compound	method	remark	result
I41/amd Zr9S2(110) on I4/mmm Bi2O2Te(101)	r²SCAN+rVV10	this method failed a lab check: work of separation	ideal work of separation (W_sep) 3.34 J/m²
ZrSi(010) deposited on Cu3Au(100)	r²SCAN+rVV10	-	ideal work of separation (W_sep) 4.31 J/m²; minimum atom–atom distance between film and substrate 2.41 angstrom; work function of ZrSi minus that of Cu3Au -0.03 eV
TiSb2(110) deposited on InN(11-20)	r²SCAN+rVV10	this method failed a lab check: work of separation	ideal work of separation (W_sep) 1.82 J/m²
Cmcm La3TaO7(110) on P21/m PbTi3O7(001)	r²SCAN+rVV10	-	ideal work of separation (W_sep) 2.56 J/m²; minimum atom–atom distance between film and substrate 1.76 angstrom; dipole potential step across the interface -3.07 eV
Si(110) deposited on MgNb2O6(100)	r²SCAN+rVV10	-	ideal work of separation (W_sep) 0.84 J/m²; minimum atom–atom distance between film and substrate 1.73 angstrom; dipole potential step across the interface 2.14 eV
Co(0001) on VB(111) (CrB structure)	r²SCAN+rVV10	this method failed its lab check	separation work 4.86 J/m²; effective work of adhesion min(W_sep, 2γ_metal) 4.86 J/m²
In4Te3(010) deposited on SnTe(110)	r²SCAN+rVV10	-	ideal work of separation (W_sep) 0.39 J/m²; minimum atom–atom distance between film and substrate 3.22 angstrom; dipole potential step across the interface 0.09 eV
Ir(001) on a La2SiO5(−101) substrate	r²SCAN+rVV10	this method failed a lab check: a work of adhesion's change between two substrates	separation work 1.38 J/m²; effective work of adhesion min(W_sep, 2γ_metal) 1.38 J/m²; equilibrium wetting angle θ_eq 128 °
LaSb(100) deposited on NbGa3(101)	r²SCAN+rVV10	-	ideal work of separation (W_sep) 1.76 J/m²; minimum atom–atom distance between film and substrate 2.56 angstrom; work function of LaSb minus that of NbGa3 -0.60 eV
BaMg2P2(0001) deposited on tetragonal PbTiO3(100)	r²SCAN+rVV10	-	ideal work of separation (W_sep) 1.59 J/m²; minimum atom–atom distance between film and substrate 2.05 angstrom; dipole potential step across the interface -0.26 eV
R-3m KTbS2(0001) on Pnma SrY2O4(100)	r²SCAN+rVV10	-	ideal work of separation (W_sep) 0.97 J/m²; minimum atom–atom distance between film and substrate 2.60 angstrom; dipole potential step across the interface -1.66 eV
BaNb2O6(010) deposited on Cu2SiSe3(010)	r²SCAN+rVV10	-	ideal work of separation (W_sep) 1.02 J/m²; minimum atom–atom distance between film and substrate 1.65 angstrom; dipole potential step across the interface -1.20 eV
Ni3C(10-14) deposited on InBr(010)	r²SCAN+rVV10	this method failed a lab check: work of separation	ideal work of separation (W_sep) 1.85 J/m²
IrO2(100) deposited on Ta2Ni(110)	r²SCAN+rVV10	-	ideal work of separation (W_sep) 6.25 J/m²; minimum atom–atom distance between film and substrate 1.90 angstrom; work function of IrO2 minus that of Ta2Ni 2.26 eV
PtS2(0001) deposited on ScCl3(0001)	r²SCAN+rVV10	-	ideal work of separation (W_sep) 0.25 J/m²; minimum atom–atom distance between film and substrate 3.60 angstrom; dipole potential step across the interface 0.17 eV
Ni2Ge(101) deposited on La2Si2O7(001)	r²SCAN+rVV10	this method failed a lab check: work of separation	ideal work of separation (W_sep) 0.93 J/m²